Calculated properties

Al2Pt (Fm-3m), H trapped at a vacancy of Pt, H in 2-fold Al coordination by r²SCAN (remark: rough, from a coarse k-mesh) → relaxation volume -0.9 Å3
clean Ge(100)-p(2×2) with buckled dimers, etch step CH3Cl(g) → CH3 (on 1 Ge) + Cl (on 1 Ge) (CH3Cl breaking its C-Cl bond), 1.28 nm² surface cell by transition-state theory on RPBE//r2SCAN+rVV10 (remark: not checked against measurements) → log10 of the reaction rate per free site (s⁻¹) from the gas at 1 Torr and 25 °C -6.6, log10 of the reaction rate per free site (s⁻¹) from the gas at 1 Torr and 250 °C -2.9, log10 of the reaction rate per free site (s⁻¹) from the gas at 1 Torr and 600 °C -0.7
gaseous TiOCl2⁺, doublet, cation of: dichlorooxotitanium by ωB97X-D3(BJ) → Ti–O distance 1.546 Å, center–ligand internuclear distance R(Ti–Cl) 2.273 Å, Cl–Ti–Cl angle 71 deg, bond angle ∠(Cl–Ti–O) 112 deg
(111)-oriented silver with a clean surface, 0.86 nm² surface cell by RPBE//r2SCAN+rVV10 → WF 4.26 eV
reaction Ru(CH2CHCH2)2(cod)(g) + 14 HCOOH(g) → Ru(s) + 28 CO(g) + 25 H2(g), cod: 1,5-cyclooctadiene by RPBE//rev-vdW-DF2 (remark: this method missed its lab check, putting depositions too far uphill) → ΔEel for the reaction 29.09 eV, ΔrG at 200 °C, pi = 1 bar for every gas -2.75 eV, ΔrG at 300 °C, pi = 1 bar for every gas -8.05 eV, ΔrG at 400 °C, pi = 1 bar for every gas -13.38 eV
the gas-phase reaction GeCl2(NH2Me) → GeCl2 + MeNH2 by a collision-limit estimate on ωB97M-V//PBE0-D3(BJ) (remark: not checked against measurements) → log10(k∞,max/s⁻¹) at 200 °C 6.6, log10(k∞,max/s⁻¹) at 300 °C 8.6, log10(k∞,max/s⁻¹) at 400 °C 9.9
amorphous Ga-Zn-O with Ga:Zn = 1:5, O atom (bonded to 1 Ga and 2 Zn at 1.85 to 1.93 Å), pristine, quenched model 2 by LAK on r2SCAN geometries (remark: such values missed their lab check; a learned potential made the glass) → ¹⁷O quadrupolar coupling constant C_Q 3.32 MHz
tetragonal HfO2:Ba,Nb (P42/nmc, 3.12% Ba and 6.25% Nb relative to all cations), fully relaxed, single Hf29Nb2BaO64 SQS by r2SCAN+rVV10 (remark: the tetragonal cell is distorted, and is tetragonal only on average) → V per cation 33.50 Å3
anatase TiO2(001) hydroxylated to 4.7 terminal OH groups/nm², F atom (in F5Mo; bonded to Mo; one of 3 alike) of reacted MoF6 (split into F5MoO (with O from the slab, on Ti) and F (on Ti)), adsorbed at an areal density of 0.78/nm² by r2SCAN ΔSCF on r2SCAN+rVV10 geometries (remark: its lab check passed, but had no case like this; the real surface's full reconstruction is left out; other products may be lower; less sure, as electrons probably drifted into a level that the hole pulls down) → BE(F 1s) relative to E_vac of the surface prior to adsorption (single-line experimental calibration) 691.49 eV
Si(OEt)4 adsorbed on amorphous SiO2 with 4.1 OH per nm², intact molecule, surface coverage 0.69 nm^-2 by rev-vdW-DF2//r2SCAN+rVV10 (remark: the same calculation in r2SCAN+rVV10 missed its lab check; one small patch, and a learned potential made the glass; the surface is metastable, as it has a lower form) → ΔE_ads (negative means binding) -1.45 eV
AlRu (Pm-3m), free-standing 1.04 nm thick (100) film, 7-atomic-layer slab, Al termination on both surfaces, ordered O overlayer adsorbed on the upper one at a coverage of 5.6 atoms/nm² by RPBE on rescaled r2SCAN geometries (remark: not checked against measurements) → adsorption energy per O atom relative to ½ O2 (negative = bound, no ZPE) -2.90 eV
S on the Al sublattice at the Σ7 (321)[-111] symmetric tilt GB of CsCl-ordered NiAl, one solute per 0.92 nm² of boundary area by r²SCAN (remark: not checked against measurements) → minimum segregation energy over all sites, relative to a substitutional site in bulk NiAl (negative if bound) -1.24 eV
tetragonal TiBaO3, Y substitutional on Ti (YTi) by r²SCAN (remark: the perfect host is probably unstable at 0 K) → r_min(Y–O), charge state q = 0 2.16 Å, displacement of Y from the lattice site in charge state 0 0.08 Å, r_min(Y–O), charge state q = -1 2.16 Å, displacement of Y from the lattice site in charge state -1 0.08 Å
uncovered (111) face of iridium, surface Ir atom (bonded to 9 Ir, and to Cl of the adsorbate; level with the adsorbate-free surface's top heavy atom; one of 4 alike) beside reacted Si2Cl6 (split into Cl2Si (on Ir), Cl3Si (on Ir) and Cl (on Ir)), adsorbed at an areal density of 0.98/nm² by PBEsol ΔSCF on r2SCAN+rVV10 geometries (remark: its lab check passed, but had no case like this; other products may be lower) → Ir 4f7/2 BE (vs. EF, one-point calibration to experiment) 60.51 eV, Ir 4f7/2 chemical shift referenced to the substrate's own Ir 4f7/2 line -0.29 eV
free pair of neutral palladium and iodine atoms, lowest electronic state found, unrestricted calculation by scalar-relativistic r2SCAN → ⟨S²⟩ value at R = 0.8 Å 0.76, ⟨S²⟩ value at R = 0.9 Å 0.75, ⟨S²⟩ value at R = 1 Å 0.75, ⟨S²⟩ value at R = 1.1 Å 0.75, ⟨S²⟩ value at R = 1.2 Å 0.76, ⟨S²⟩ value at R = 1.3 Å 0.76
layered hexagonal (held flat) Al0.83Sc0.17N with La on 8.33% of the cation sites, stress-free, one quasi-random Al36Sc8La4N48 cell by HSE06 on r2SCAN+rVV10 geometries (remark: this method missed its lab check) → computed band gap (counting any defect levels) 2.67 eV